First-principles data

monoclinic MgNb2Ir3Sb3 (space group Cc) | r²SCAN | stiffness coefficient c46 -7.2 GPa
C10H26Co3N4O20P4 (space group P-1) | r2SCAN+U+rVV10 | mass density 2.36 g/cm3